Formula  Symmetry  Method  Remark  Result
V4KO2F5  Pmm2  r²SCAN+U  -  largest site-resolved magnetic moment 2.19 μ_B; magnetisation μ_0M 0.00 T; lowest energy among non-FM spin configurations, referenced to FM -220 meV per magnetic atom
Al2VO6H3  Pnma  r²SCAN+U+rVV10  the magnetic order is undecided  largest site-resolved magnetic moment 1.52 μ_B; magnetisation μ_0M 0.25 T
NbTa3B4S2  P3m1  r²SCAN+rVV10  -  largest site-resolved magnetic moment 0.15 μ_B; magnetisation μ_0M 0.06 T; Fermi-level spin polarization magnitude 39 %; lowest energy among non-FM spin configurations, referenced to FM 0.0 meV per magnetic atom
Ni2NaGeO6  C2/m  r²SCAN+rVV10  the magnetic order is undecided  largest site-resolved magnetic moment 0.48 μ_B; magnetisation μ_0M 0.10 T; Fermi-level spin polarization magnitude 100 %; lowest energy among non-FM spin configurations, referenced to FM 0.0 meV per magnetic atom